Simulation summary

compound  space group  case  theory  remark  result
C  Fd-3m, cubic  S on a lattice site, net spin 0 μB at charge +2 and 1 μB at charge +1  DFT (r2SCAN)  such barriers missed their lab check, and real ones can be far lower  Marcus activation energy for electron capture by the defect in charge state +2 2.33 eV; ΔE_b for hole capture, q = +1 (classical, from potential energy curves along the configuration coordinate) 1.07 eV; hole capture barrier from Marcus theory (initial charge state +1) 1.17 eV
Si(100)-p(2×2), bare, with buckled dimers  -  reaction ZrCl4 → ZrCl3* + Cl* (dissociative adsorption), 1.18 nm² cell  rev-vdW-DF2//r²SCAN+rVV10  r2SCAN+rVV10 missed its lab check on barriers; a higher saddle may lie on the way; the saddle covers only a later part of the step; the saddle covers only part of the step  reverse barrier 0.06 eV
amorphous In-Ga-O with In:Ga = 3:1  -  In atom (with a share of the trapped electrons; neighbours O at 2.08, 2.11, 2.13 and 2.28 Å; nearest metal In at 2.94 Å; 1.83 Å from the defect) at an O vacancy (charge 0; the missing O was bonded to 3 In; nearest metals In at 1.6 Å, In at 1.8 Å, In at 2.3 Å, Ga at 3.6 Å and In at 3.8 Å)  DFT (r2SCAN)  such values missed their lab check, which had only other elements; a learned potential made the glass; the sign means little, as η is near 1  ¹¹⁵In NMR quadrupolar coupling parameter C_Q -116 MHz; asymmetry η_Q of the quadrupole coupling tensor 0.93
adsorbed magnesium cluster of 3 atoms on clean AlN(10-10)  -  unreacted with the surface  r²SCAN+rVV10  this method missed its lab check  total energy difference, heaped or upright configuration minus flat-lying configuration 0.17 eV
amorphous InGaZnO4 slab bearing 6.9 OH per square nanometer of surface  -  band of the Mo-Cl stretch of Cl bonded to Mo (mixed with the In-O stretch of OH bonded to Ga and In; one mode per cell) at the reacting site before the step O-MoO2Cl* + H2O → O-MoO2(OH)* + HCl (earlier: MoO2Cl2 binds at O-H and loses Cl as HCl), 1.2 nm² cell  rev-vdW-DF2  such values missed their lab check in r2SCAN+rVV10; one small patch, and a learned potential made the glass; less sure, as it couples to atoms that were held  ω_harm 385 cm⁻¹
Fe at the Cu Σ3 (111)[1-10] symmetric tilt GB (fcc)  -  one solute atom per 0.66 nm²  RPBE  the same calculation in r2SCAN missed its lab check  E_seg at the most favorable segregation site, relative to a substitutional site in bulk Cu (negative if bound) 0.00 eV
In on Si's site with added H near the interface of pseudomorphic Si0.75Ge0.25 on Si(001)  -  3.4 Å into the Si0.75Ge0.25 from interface 1  hybrid DFT (HSE06)  one site in one model; not checked against measurements  E_bind of H (isolated-atom reference, positive = stable against loss of the atom), same charge 0 with and without the atom 2.22 eV; binding energy with respect to free atomic hydrogen (positive if favorable) for a Fermi level at the Si0.75Ge0.25 valence band edge 2.18 eV; E_bind(H) (isolated-atom reference, exothermic positive, E_F at midgap of Si0.75Ge0.25) 1.73 eV; binding energy with respect to free atomic hydrogen for a Fermi level at the Si0.75Ge0.25 conduction-band edge (positive means favourable) 1.27 eV
the reaction SiCl3I* → SiCl3* + I* on Si/Ti-terminated Ti5Si3(0001)  -  -  r²SCAN+rVV10//rev-vdW-DF2  not checked against measurements; run without spin, with rev-vdW-DF2's change with spin added; the program warned about an electronic state  energy of reaction with all species adsorbed separately -2.68 eV
amorphous In-Ga-Zn oxide (In:Ga:Zn = 10:1:1)  -  O atom (bonded to 3 In and 1 Zn; 3.43 Å from the defect) at an O vacancy holding one H (charge -1; as H on metal; the missing O was bonded to 4 In; nearest metals In at 1.7 Å, In at 1.9 Å, In at 2.6 Å, In at 2.6 Å and In at 4.0 Å)  HSE06 on r²SCAN geometries  such values missed their lab check; a learned potential made the glass; it may ionize in a larger cell; metals trap two of the electrons, and in HSE06 such forms are almost never as stable as charge +1  C_Q (e²qQ/h) of ¹⁷O -2.10 MHz
amorphous In-Zn-O with In:Zn = 1:2  -  Zn atom (bonded to 4 O; 2.45 Å from the defect) at interstitial H (charge -1; as a hydroxyl; nearest metals In at 2.4 Å, Zn at 2.5 Å, Zn at 2.5 Å, In at 2.6 Å and Zn at 3.4 Å)  LAK on r²SCAN geometries  such values missed their lab check; a learned potential made the glass; it may ionize in a larger cell; metals trap two of the electrons, and in HSE06 such forms are almost never as stable as charge +1  QCC C_Q for Zn-67 -16.5 MHz
Al0.75Sc0.25N (wurtzite), Si content 6.25% of cation sites, compensating cation vacancies 2.08% of cation sites  -  (0001) film at -1% biaxial strain, one quasi-random Al32Sc12Si3N48 cell, uniform polarization reversal through the layered hexagonal structure  r²SCAN+rVV10  -  transition-state volume per cation 19.96 Å^3; c/a at the transition state 1.433; calculated energy gap (at the transition state) 2.29 eV
amorphous Ga-Zn oxide (Ga:Zn = 5:1)  -  Ga atom (bonded to 5 O; 3.08 Å from the defect) at interstitial H (charge -1; as H on metal; nearest metals Zn at 1.7 Å, Ga at 1.7 Å, Zn at 2.8 Å, Ga at 3.1 Å and Ga at 3.1 Å)  DFT (r2SCAN)  not checked against measurements; a learned potential made the glass; usually not the lowest form at this charge; without the cell's charged background, about 0.2 eV higher per unit of positive charge; with the core hole its sign may differ  Ga 1s BE shift (initial state only) vs. mean Ga BE of the defect-free film 0.02 eV; initial-state Ga 1s core-level binding energy shift relative to the same atom in the defect-free structure -0.06 eV
intermediate in the aqueous cleavage of the Si-H bond of Si(SiH3)F2-H (a cluster model of silicon) by water (helped by H3PO4)  -  3 further explicit waters, etchant at 1 mol/L, associative path; at this point: adduct  B3LYP-D4/C-PCM  -  Si(central)–H(leaving) bond length 1.481 Å; new Si–O bond length 1.705 Å; bond angle between the newly attached and departing groups 117 deg
atomic H adsorbed on Al-terminated θ-CuAl2(001) precovered with 21.9 H per nm²  -  1.46 nm² cell  rev-vdW-DF2  this method missed its lab check on clean surfaces; the surface itself rearranges  formation energy relative to H2(g) 0.29 eV; change in adsorption energy relative to the clean surface (positive = weaker binding) 0.38 eV
CH3CH2SH(ads) on the clean (100) face of TaC  -  coverage 0.78 per nm², intact  r²SCAN+rVV10  this method missed its lab check  adsorption energy E_ads (negative = exothermic) -1.11 eV
TiN(111), with a full layer of NH in the places of the next N  -  reaction N-H* + ZrCl4 → N-ZrCl3* + HCl (first ligand exchange), 0.93 nm² cell  RPBE//r²SCAN+rVV10  not checked against measurements  reactant adsorption energy (negative if bound) 0.32 eV; E(separated products) − E(separated reactants) 0.09 eV; ΔE_rxn from the separated reactants to the adsorbed products, prior to desorption 0.05 eV; desorption energy of the gaseous product 0.04 eV